Computed values

We ran PET-OMat-S (machine-learned potential) on Al5AsSb4 [R3m] (+3% uniaxial strain along [1-100]) (remark: without LO-TO splitting) and found that its ω_max(Γ) is 345 cm^-1.
We ran HSE06 on MgCd₂HgTe₄ [P-42m, #111] (at a pressure of 4 GPa) (remark: without LO-TO splitting) and found that its ω_max(Γ) is 282 cm^-1.
We ran r2SCAN on ZrPt4Sn [F-43m] (on the lattice of ZrNi4Sn) (remark: without LO-TO splitting) and found that its ω_max(Γ) is 443 cm^-1.
When sodium indium tungstate [P-3m1, #164] is calculated with PBEsol (remark: without LO-TO splitting), the ω_max(Γ) is 994 cm^-1.
When Ti5NbRh2 [P-4m2] is calculated with PET-OMAD-S (machine-learned potential) (remark: without LO-TO splitting), the ω_max(Γ) is 289 cm^-1.
When InAl₂As₃ [Imm2, #44] ((001) in-plane biaxial strain of -1.2%) is calculated with PET-MAD-S 1.6 (machine-learned potential) (remark: without LO-TO splitting), the ω_max(Γ) is 357 cm^-1.
When Al₂NP [Pmn2₁, #31] is calculated with PBEsol+D3 (remark: without LO-TO splitting), the ω_max(Γ) is 624 cm^-1.
We ran PBEsol on CdBr₃ [C2, #5] (remark: without LO-TO splitting) and found that its ω_max(Γ) is 201 cm^-1.
We ran PBEsol on Tl₂HSeBr [P2₁/m, #11] ((001) in-plane biaxial strain of -1.2%) (remark: without LO-TO splitting) and found that its ω_max(Γ) is 2208 cm^-1.
When Ir2Cu2Ni [R-3m] is calculated with PET-OMat-S (machine-learned potential) (remark: without LO-TO splitting), the ω_max(Γ) is 267 cm^-1.
We ran MACE-MPA-0 (machine-learned potential) on Y₅Pb₂O₁₂ [C2/m, #12] (remark: without LO-TO splitting) and found that its ω_max(Γ) is 612 cm^-1.
When BaCdIn3 [I-4m2] is calculated with PBEsol (remark: without LO-TO splitting), the ω_max(Γ) is 163 cm^-1.
When BaSrHgAs2 [Cmc21] is calculated with r2SCAN (remark: without LO-TO splitting), the ω_max(Γ) is 167 cm^-1.
We ran PBEsol on Mg2BeN2 [I4/mmm] (remark: without LO-TO splitting) and found that its ω_max(Γ) is 1258 cm^-1.
We ran PET-OMAD-S (machine-learned potential) on CsLiPdF₆ [P312, #149] (remark: without LO-TO splitting) and found that its ω_max(Γ) is 588 cm^-1.
When CaZn₂Ga₂N₄ [Cm, #8] is calculated with PET-OMat-S (machine-learned potential) (remark: without LO-TO splitting), the ω_max(Γ) is 696 cm^-1.